Calculated properties

Crystal, Case, Functional, Remark, Thermodynamically stable charge state with E_F at the valence band maximum of amorphous InGaZn4O7 [e], Thermodynamically stable charge state for E_F at the a-InGaZn4O7 CBM [e]
Zn substituting for Hf near the a-HfO2/a-InGaZn4O7 interface, "z = 1.0 Å into a-HfO2 (z = 0 at interface 2), bonding neighbors: 7 O", HSE06, one site in one model; shallow levels aren't counted; includes a wider rearrangement of the stack, 2, -2
interstitial F near the interface of amorphous Al2O3 on amorphous InGaZn4O7, "0.1 Å into the amorphous Al2O3 from interface 1, bonded to 1 Al + 1 Zn at charge +1, bonded to 2 Al at charge -1", HISS, one site in one model; shallow levels aren't counted; includes a wider rearrangement of the stack; the defect moves or rebonds away from this site, 1, -1